Computed values

Crystal	Symmetry	Case	Method	Remark	Result
FeIrCo4 (110)	Pmmm	4.1 Å film	r2SCAN	not the ground state	WF 5.0 eV
Ta2Co3Si (10-10)	P63/mmc	8.3 Å film	HSE06	-	density of states within about 0.2 eV of the Fermi energy 0.630 states/eV per atom
Sc3HfCu2	P4/mmm	(110) surface, 4.5 Å film	PET-OMat-S (machine-learned potential)	-	surface energy 1.1 J m-2
CsHgBiF6	P312	(11-20) surface, 12.5 Å film	PBEsol	-	ionization energy 6.7 eV
Na3Mg2BiO6	C2/m	rubidium incorporated on the sodium sublattice (Rb_{Na}) (site 1 of 2), 1 in 12	r2SCAN	-	theoretical width of the largest electronic gap close to EF 2.812 eV; theoretical highest occupied to lowest unoccupied eigenvalue gap 2.486 eV
NbSi4C5	P3m1	neutral carbon vacancy (V_{C}) (site 5 of 5), 70-atom cell	optB88-vdW	-	density of states within about 0.4 eV of the Fermi energy 0.277 states/eV per atom
TaNbO5	Cm	-	HSE06	-	mass per unit volume 4.707 g/cm³; average nearest-neighbor distance 1.855 Å; b lattice parameter 6.673 Å; c-axis length 5.801 Å; angle β between the conventional lattice vectors a and c 130.9 degrees; average nearest-neighbor distance around Nb (CN = 5) 1.919 Å
Hf2FeIr2CoGa2	P-4m2	-	r2SCAN	doubtful	a 4.364 Å; c-axis length 6.198 Å
Ni2GeO4	Fd-3m	Sn substituting for Ni, 25% Sn	DD-r²SCANH	doubtful: the moment doesn't fit the electron count, so bands are partly filled on this k-mesh	theoretical width of the largest electronic gap close to EF 1.159 eV; theoretical highest occupied to lowest unoccupied eigenvalue gap 0.000 eV; total spin magnetic moment of the cell 5.184 μB; maximum atom-resolved spin moment 1.622 μB
Pd10CdNi	C2/m	-	r²SCAN+rVV10	-	density of states within about 0.4 eV of the Fermi energy 1.071 states/eV per atom; near-EF spin polarization -30.23 %; maximum atom-resolved spin moment 1.304 μB
BeZnS2 (010)	Pmn21	14.5 Å film	PET-OMat-S (machine-learned potential)	-	surface energy 0.5 J m-2
Fe7Ga3	C2/m	(100) surface, 12.7 Å film	HSE06	-	theoretical energy band gap 0.0 eV
BeZnSn2As4 (100)	I-42m	14.4 Å film	vdW-DF2	doubtful: the gap is so narrow that the bands may be crossed or inverted	theoretical smallest direct gap 0.030 eV
HfSe	I41md	bismuth incorporated on the hafnium sublattice (Bi_{Hf}), 1 in 18	HSE06	doubtful: a missing or small moment may come from starting with too little spin, or none	total spin magnetic moment of the cell 0.000 μB; maximum atom-resolved spin moment 0.000 μB
TaMnGa2	P4/mmm	neutral helium at an interstitial site (He_{i}), 32-atom cell, from the pure elements	PET-OMat-S (machine-learned potential)	-	E_form 6.2 eV
VNi5As	P4/mmm	-	HSE06	-	theoretical energy band gap 0.0 eV